DFT results

Task: estimate the r²SCAN result for SnIn2MgN4 (space group I-42m).
Answer: formation energy -0.28 eV per atom

Task: estimate the r²SCAN+U, with HSE06's ε∞ result for Y2MnFeO6 (space group P21/c).
Answer: static dielectric constant 22.4

Q: What does HSE06+D3 give for ZrCl2 (space group P63/mmc)?
A: The formation energy is -1.94 eV per atom.
Experiment gives ZrCl2 (phase not stated) a formation enthalpy of -520 kJ/mol, or -1.8 eV/atom.

Q: What does HSE06 with spin-orbit coupling where it matters, at 300 K give for Sn7Ti3O20 (space group Cmmm) (carriers: electrons)?
A: The density-of-states mass of the electrons in HSE06 is 1.55 mₑ.

Task: estimate the r²SCANh result for Zn5TeSe4 (space group I-4m2).
Answer: calculated least direct gap 2.15 eV, calculated band gap with spin-orbit coupling 1.93 eV, density 5.37 g/cm³ and energy above competing phases 15 meV/atom

Q: What does r²SCAN+rVV10 give for a (010)-oriented Pb3GeS4 surface (space group Pmn21)?
A: The ionization energy is 4.64 eV.

Q: What does r²SCAN with the gap of HSE06, with independent particles give for TiZrPb2O6 (space group P4mm)?
A: The highest principal long-wave refractive index is 2.36 and the energy of the single oscillator that stands for its dispersion is 7.2 eV.

Q: What does HSE give for HfRhLiO4 (space group Imma)?
A: The volume is 11.6 Å³ per atom.